Simulation summary

the sublimation Ga2(C7H10F6NO2)2(Me)4(s) → Ga2(C7H10F6NO2)2(Me)4(g) (C7H10F6NO2 has SMILES COCCNCC([O-])(C(F)(F)F)C(F)(F)F), molecular crystal, space group P21/c, 2 formula units per primitive cell, hypothetical packing copied from the In analogue by r2SCAN+rVV10//rev-vdW-DF2 (remark: the same calculation in rev-vdW-DF2 missed its lab check on differences between like compounds; the molecule's bonds changed as the crystal relaxed, so its structure may be wrong; the molecule's bonding changes as it leaves the crystal) → molar enthalpy of sublimation at T = 298 K 177.6 kJ mol⁻¹